Simulation summary

r2SCAN+rVV10 predicts that Y adatom on a free-standing 1H-WS2 monolayer with two neighbouring V_S2 column vacancies, top and bottom S missing in each (where it lands) (remark: this method missed its lab check) has a normal distance to the central plane of the 2D layer of 2.28 angstrom.

ωB97M-V//PBE0-D3(BJ) gives the gas-phase reaction MoO2Br → MoOBr + O (remark: not checked against measurements) a heat of reaction, ΔH, at 298 K of 588.7 kJ mol⁻¹.

HSE gives the B(Hf) defect in monoclinic HfO2 (charge 0, spin 1/2, about C1 symmetry, nucleus: Hf with 7 O at 2.03 to 2.23 Å, 2.23 Å from the atom with the most spin) an atomic spin population (Voronoi partitioning) of -0.006 electrons, a l = 1 component of the spin population in the atom's PAW sphere of -0.001 electrons and a d-projected spin magnetization within the atom's PAW sphere of -0.005 electrons.

DD-PBE0 on r2SCAN geometries predicts that an Ni atom inserted into amorphous CaMgSi2O6 (charge +3, Fermi level at mid-gap, mean over cells' lowest sites) (remark: not checked against measurements; a learned potential made the glass; an electronic state is unsure) has a solution energy referenced to the isolated Ni atom of 0.09 eV.

r2SCAN+rVV10 gives GaN (wurtzite), Zn content 16.7% and Hf content 16.7% of cation sites (stress-free, one quasi-random Ga32Zn8Hf8N48 cell, single domain) (remark: not checked against measurements) an e33 of 1.61 C/m², an e31 of -0.51 C/m², an e15 of -0.28 C/m² and an e31,f of -1.20 C/m².

rev-vdW-DF2 gives the reaction MoO2Cl2* + H* → MoO2Cl* + HCl* on Si-terminated tetragonal MoSi2(112) precovered with 7.3 H per nm² (1.24 nm² cell) (remark: the barrier may be far too high, as the path may not begin at the reactant's lowest pose; the surface itself rearranges; the layer rearranges into a higher form than its reference, and a lower one may exist) a d(Mo–Cl) at the transition state for the bond being cleaved of 3.19 angstrom, a Cl-H separation at the saddle point for the nascent bond of 1.34 angstrom, a magnitude of the TS imaginary frequency with the slab atoms held fixed of 84 cm^-1, a Bader charge on the adsorbate in the transition state (net) of -2.43 e and a change in forward activation energy on including zero-point energy of -0.06 eV.

r2SCAN+rVV10 gives the reaction O-[C4H12NSi]* + MoCp2H2 → O-MoH(C5H5)2* + [C4H12NSi]H (MoCp2H2 = bis(cyclopentadienyl)dihydridomolybdenum) at a full inhibitor layer of bis(dimethylamino)dimethylsilane (bound by SiMe2(NMe2)2 + H* → SiC4H12N* + C2H7N; 1.8 per nm²) on amorphous Al2O3 with 7.2 OH per nm² (1.11 nm² cell) (remark: not checked against measurements; from a constrained structure, not a true saddle; one patch of a glass that a learned potential made; the slab has a lower form; the true top may be higher) an energy of the transition state with respect to the separated reactants of 2.32 eV and an activation barrier from the adsorbed state of 2.91 eV.

ωB97M-V//ωB97X-D3(BJ) gives gaseous GaMe3(PH3) (name: trimethyl(phosphine)gallium) (remark: not checked against measurements; the ion is at best metastable; a dipole-bound anion wouldn't show in this basis) an adiabatic electron affinity EA_ad of -0.27 eV.